Computed values

N2O adsorption on chlorinated monoclinic HfO2(-111) bearing 2.3 μ1-Cl and 6.9 μ2-Cl per nm², adsorbed as the whole molecule, 0.76 per square nanometre; r2SCAN+rVV10; shortest nonbonded O···Cl distance between adsorbate O and surface Cl: 3.19 Å; largest N-O bond length change upon adsorption: 0.003 Å; largest change in nitrogen-nitrogen bond length on adsorption: -0.002 Å